Calculated properties

compound  space group  functional  result
InGa2AlAs4  P-42m, #111  PBEsol  elastic constant C33 102.2 GPa; elastic constant C44 47.43 GPa; Poisson's ratio (Hill average) 0.266; Vickers hardness (empirical estimate) 5.557 GPa; longitudinal speed of sound in a polycrystal 4.798 km/s; transverse speed of sound in a polycrystal 2.709 km/s
IrCu15  P-6m2, #187  PBEsol  elastic constant C33 301.8 GPa; elastic constant C44 50.38 GPa; Poisson's ratio (Hill average) 0.359; longitudinal speed of sound in a polycrystal 4.951 km/s; transverse speed of sound in a polycrystal 2.324 km/s; elastic Debye temperature 344.4 K
CrMo3C2N2  P3m1, #156  r2SCAN  elastic constant C33 818.9 GPa; elastic constant C44 260.3 GPa; Poisson's ratio (Hill average) 0.221; longitudinal speed of sound in a polycrystal 9.069 km/s; transverse speed of sound in a polycrystal 5.425 km/s; elastic Debye temperature 839.0 K
HfNi4S4  I-42m  PBEsol  elastic constant C33 156.6 GPa; elastic constant C44 28.56 GPa; Poisson's ratio (Hill average) 0.383; longitudinal speed of sound in a polycrystal 5.044 km/s; transverse speed of sound in a polycrystal 2.199 km/s; elastic Debye temperature 293.2 K